{"formula": "otherwise clean Si(001)-2x1 strained in plane by −1.5%", "case": "reaction GeH3* → GeH2* + H* (decomposition of an adsorbed fragment; the group's H moves to a surface Si atom that is three or more bonds from its site, and its Ge atom bonds to a surface Si atom that is bonded to its site) at the two atoms of one dimer (Si-GeH3 and Si-H), 2.29 nm² slab cell", "xc": "r²SCAN+rVV10", "remark": "a bare dimer is flat rather than buckled in some state; other bonds change too; the path was followed in a higher electronic state", "length of the new H-Si bond in the product [Å]": 1.49, "length of the new Ge-Si bond in the product [Å]": 2.39}